We ran MACE-MPA-0 (machine-learned potential) on CrNZr (P4/nmm) and found that its minimum optical phonon frequency ω$_{min}$ at the Γ point (imaginary modes negative) is 122.5 cm-1.
When CsRbK2Au2P2 (Pm) is calculated with DFT (PBEsol) (remark: doubtful), the static dielectric constant is 13.6.
We ran BEEF-vdW on Lu4NbV3Si4 (I-42m) (remark: doubtful) and found that its maximum site-projected spin moment is 0.197 μ_B.
When ordered TiTa$_{0.5}$Nb$_{0.5}$Ge (P$\bar{4}$m2) is calculated with DFT (r2SCAN), the density of states N(E) averaged over approximately E$_F$ ± 0.2 eV is 0.543 states/eV per atom, the orientationally averaged unscreened plasma frequency is 3.926 eV, the Drude ħω_p (ab-plane component) is 4.358 eV, the Drude plasma energy ħω_p along the c axis is 2.874 eV, the mean ρ$_0$ × λ over crystal directions is 15.52 10⁻¹⁶ Ω m² and the product of resistivity and electron mean free path in the ab plane is 13.76 10⁻¹⁶ Ω m².
We ran DFT (r2SCAN) on Cs$_2$GaH$_6$Na (Fm$\bar{3}$m) (using the Cs$_2$NaInH$_6$ cell parameters) (remark: without LO-TO splitting) and found that its highest phonon wavenumber at q = 0 (without LO–TO splitting) is 1328 cm-1.
When cadmium orthogermanate (Cd$_2$GeO$_4$) (I$\bar{4}$2m) is calculated with AM05, the CBM effective mass is 0.25 m_0. When Cd2GeO4 (amorphous) is measured, the electron mass is 0.33 m_e.
When β-rubidium silanide is calculated with AFQMC, the crystal binding energy relative to isolated atoms is 2.712 eV atom⁻¹.
We ran DFT (r2SCAN) on AuRh$_3$Zn$_2$ (P4/mmm) and found that its a-axis length is 2.971 Å, its c lattice constant is 9.608 Å, its density is 12.46 g/cm^3, its average nearest-neighbor distance is 2.603 Å and its average nearest-neighbor distance around Rh (CN = 12) is 2.753 Å.